First-principles data

r2SCAN+rVV10 predicts that a free-standing (101) film of 8 cation layers cut from polar orthorhombic (Pca21) Hf0.5Zr0.5O2 (polar axis c, Hf and Zr in alternate planes, with 4 H2O taken up on each face per 37 Å² cell) (remark: not checked against measurements; it may have no barrier to the lower form; some molecules are loosely bound and turn easily; sensitive to the arrangement of H; only metastable; the k-mesh can miss a band edge) has a surface ionization energy at the positive end of the polarization of 3.72 eV and an IP (P⁻ surface) of 5.96 eV.
one-shot HSE06 on r2SCAN+rVV10 orbitals and geometries predicts that a free-standing (110) film of 5 cation layers cut from α-PbO2-type (Pbcn) TiO2 (indexed on a 4.5 × 5.5 × 4.9 Å cell, bare) (remark: this method missed its lab check; the k-mesh can miss a band edge) has an ionization energy (IE) from the bulk VBM to the mean vacuum level of the two faces of 8.19 eV.
one-shot HSE06 on r2SCAN+rVV10 orbitals and geometries predicts that a free-standing (001) film of 6 cation layers cut from β (C2/m) Ga2O3 (indexed on a 12.2 × 3.0 × 5.8 Å cell, in-plane lattice relaxed, with areas as cut, bare) (remark: this method missed its lab check; the k-mesh can miss a band edge) has an ionization energy (IE) from the bulk VBM to the mean vacuum level of the two faces of 10.57 eV.
one-shot HSE06 on r2SCAN+rVV10 orbitals and geometries predicts that a free-standing (100) slab of tetragonal (P42/nmc) HfO2 with 8 cation layers (Miller indices refer to a 3.6 × 3.6 × 5.2 Å cell, 3 O per 37 Å² cell on each surface replaced by 2 F each) (remark: this method missed its lab check; it may have no barrier to the lower form; only metastable; the k-mesh can miss a band edge) has an ionisation energy I from bulk Ev at the face with higher E_vac of 10.88 eV and an ionisation potential from the bulk valence band maximum at the lower-vacuum-level face of 10.71 eV.
one-shot HSE06 on r2SCAN+rVV10 orbitals and geometries predicts that a freestanding ZrO2 membrane with (111) faces and 2 cation layers, derived from the centrosymmetric Pbcn polymorph (bare slab, Miller indices for a 5.0 × 5.6 × 5.2 Å cell) (remark: not checked against measurements; the Pbcn crystal isn't quite a minimum; it may have no barrier to the lower form; only metastable; the k-mesh can miss a band edge) has an ionisation potential averaged over the two faces of 7.84 eV, an electron affinity averaged over both surfaces of 2.22 eV and a computed electronic band gap (counting any surface states) of 5.62 eV.
r2SCAN+rVV10 gives an unsupported 6-cation-layer slab model of the (11-20) surface of α-Al2O3 (corundum, R-3c) (orientation given for a 4.8 × 4.8 × 13.0 Å bulk cell, excess oxygen bound as peroxide, 1 O per 36 Å² cell on each surface) (remark: the same calculation in HSE06 missed its lab check; the k-mesh can miss a band edge) an ionization energy (IE) from the bulk VBM to the mean vacuum level of the two faces of 8.97 eV.
one-shot HSE06 on r2SCAN+rVV10 orbitals and geometries predicts that a free-standing (101) slab of tetragonal (P42/nmc) ZrO2 with 6 cation layers (indexed on a 3.6 × 3.6 × 5.2 Å cell, bare, doped with 1 La for Zr and 1 interstitial H per 45 Å² cell, dopants in the second cation layer) (remark: not checked against measurements; the k-mesh can miss a band edge) has an IE (dopant-side face) of 7.78 eV, an ionization potential on the side away from the dopants of 7.76 eV, an electron affinity of the surface near the dopants of 2.47 eV, an electron affinity of the far surface of 2.46 eV and a computed electronic band gap (counting any surface states) of 5.30 eV.
r2SCAN+rVV10 predicts that a free-standing (101) slab of tetragonal (P42/nmc) ZrO2 with 6 cation layers (indexed on a 3.6 × 3.6 × 5.2 Å cell, 1×2 cell, bare, doped with 2 Y for Zr and 1 O vacancy per 91 Å² cell, dopants in the middle layers) (remark: not checked against measurements; the k-mesh can miss a band edge) has a higher of the two faces' vacuum levels minus the valence band edge energy of 7.27 eV, a depth of the valence band maximum below the lower of the two surface vacuum levels of 7.05 eV, an electron affinity (EA) at the higher-vacuum-level face of 2.90 eV, an electron affinity (E_vac − EC), lower-E_vac surface of 2.69 eV and a computed electronic band gap (counting any surface states) of 4.37 eV.